First-principles data

Formula	System	Functional	Remark	Result
amorphous phase of In-Ga-Zn-O with 2:3:1 cation stoichiometry	O atom (neighbours Ga at 1.85 Å (which has 5 O), Zn at 2.11 Å (4 O), In at 2.14 Å (4 O), Zn at 2.16 Å (4 O); 3.32 Å from the defect) at an O vacancy (charge +1; the missing O was bonded to 1 In, 1 Ga and 1 Zn; nearest metals In at 1.9 Å, Zn at 2.3 Å, Ga at 2.6 Å, In at 3.0 Å and In at 3.2 Å)	LAK on r2SCAN geometries	a learned potential made the glass; this form is never the stable one in HSE06	N_s↑ − N_s↓ in the atom's PAW sphere 0.004 electrons; p-orbital spin population in the atom's PAW sphere 0.047 electrons
trimethylaluminium on clean NiO(100)	molecular adsorption, coverage 0.73 nm⁻²	RPBE-D3//r2SCAN+rVV10	not checked against measurements; no Hubbard U; counts from the monomer, though the vapour can be largely dimers	ΔE_ads (negative means binding) -2.02 eV